Simulation summary

At the HISS level, a Mg atom occupying a Ti lattice site (Mg(Ti)) in antiferrodistortive strontium titanium oxide (net spin 1 μB at charge -1 and 0 μB at charge -2) (remark: one charge is never the lowest (negative U); depends on the cell's size; may include a distortion of the host itself; such barriers missed their lab check, and real ones can be far lower) shows a classical thermal barrier for electron capture from the 1D configuration-coordinate model, starting charge state -1 of 0.74 eV.
According to HSE06 on r2SCAN geometries, the recoil ejection of Mo from the surface of monolayer of MoS2, with one top S in 16 missing (kick along the outward normal to the Mo atom, which has 6 Mo-S bonds to the surface and lies 1.55 Å below the highest atom, 1.40 nm² cell at 0 K) (remark: not checked against measurements) has an energy to remove a neutral Mo atom to infinity without relaxation of 13.77 eV.